r2SCAN+rVV10 predicts that the etch step (*Ge)2(*GeH)Ge(OH) + H2O(g) + H2O(g) → (*Ge)(*GeH)Ge(OH)2 + *GeH + H2O(g) (H2O breaking the Ge-Ge back bond, with a second H2O as the proton's relay) on Ge(100)-2×1 with the dangling bond of every dimer atom saturated by one H (A_cell = 1.28 nm²) has an outward dipole moment of the cell at the TS relative to the unreacted surface of 0.19 e Å and a post-reaction outward dipole of the simulation cell minus that of the pre-reaction surface (any gas-phase product excluded) of -0.07 e Å.

r2SCAN+rVV10 gives the etch step (*CH2)SiF(CH3)2 + HF(g) + NH3(g) → *CH3 + NH3(g) + SiF2(CH3)2(g) (HF breaking the last Si-C back bond, with NH3 as the proton's relay) on α-cristobalite SiO₂(101) slab terminated by 4.9 single Si–OH groups per nm² of surface (A_cell = 1.63 nm²) a post-reaction outward dipole of the simulation cell minus that of the pre-reaction surface (any gas-phase product excluded) of -0.20 e Å.

r2SCAN+rVV10 predicts that the etch step (*GeH)(*Si)2Si(OH) + HF(g) + HF(g) → (*GeH)(*Si)2SiF + HF(g) + H2O(g) (HF replacing OH, with a second HF as the proton's relay) on Si0.5Ge0.5(100), with OH on each dimer's Si and H on its Ge, on alternate sides of the row (at the Si that starts bonded to O at 1.66, Si at 2.35, Si at 2.36 and Ge at 2.47 Å, whose 1.66 Å bond breaks, 1.22 nm² cell) (remark: one random arrangement of the alloy) has an outward dipole moment of the cell at the TS relative to the unreacted surface of -0.02 e Å, a Hirshfeld atomic charge q(Si) of the reacting atom at the TS of 0.18 e, a Hirshfeld atomic charge q(O) of the reacting atom at the TS of -0.14 e and a post-reaction outward dipole of the simulation cell minus that of the pre-reaction surface (any gas-phase product excluded) of -0.19 e Å.

r2SCAN+rVV10 gives the reaction N-H* + SiH2(NEt2)2 → N-SiH2(NEt2)* + HNEt2 (first ligand exchange) on Si(100)-(2×1) fully terminated by H–Si–Si–NH₂ dimers, all oriented the same way along the row (A_cell = 1.18 nm²) a difference in surface-normal dipole per cell, reacted surface without any gaseous product minus the step's starting surface (positive towards the vacuum) of -0.09 e Å.

r2SCAN+rVV10 predicts that the reaction NH2N(CH3)2(g) → NH2* + N(CH3)2* (dissociative adsorption; NH2 goes to the N atom and N(CH3)2 to the Al atom) at two top atoms that face each other across a trough (bare Al and bare N) on clean AlN(10-10) (1.23 nm² cell) has an outward dipole moment of the cell at the transition state relative to the unreacted surface of 0.43 e Å and a change in the cell's outward dipole with the products adsorbed, from the surface before the step of 0.19 e Å.

r2SCAN+rVV10 gives the etch step (*N)2SiF2 + HCl(g) → (*N)SiClF2 + *NH (HCl breaking the Si-N back bond; once the site has reacted with 1 HF) on amorphous Si₃N₄ functionalized with NH₂ (4.3/nm²) and NH (4.3/nm²) (reacting Si: initial d(Si-F) = 1.59, 1.60 Å, d(Si-N) = 1.71, 1.73 Å, 1.71 Å bond broken, 1.16 nm² supercell) (remark: its edge-sharing tetrahedra may be unusually reactive; one patch of a glass that a learned potential made; one site of one small amorphous model; the surface is metastable, as it has a lower form) a change in outward dipole moment per cell from the initial surface to the adsorbed products of 0.03 e Å.

r2SCAN+rVV10 predicts that the reaction PH3(g) → PH2* + H* (dissociative adsorption; PH2 goes to the Ga atom and H to the N atom) at two bonded surface atoms (bare Ga and bare N) on clean GaN(11-20) (1.14 nm² cell) has an outward dipole moment of the cell at the transition state relative to the unreacted surface of 0.24 e Å and a change in the cell's outward dipole with the products adsorbed, from the surface before the step of -0.13 e Å.